Simulation summary

compound; case; method; shortest interfacial N-Cu bond, adsorbate N to substrate Cu [Å]
HNEt2 adsorbed on bare Cu(111); molecular adsorption, coverage 1.14 nm⁻²; rev-vdW-DF2; 2.16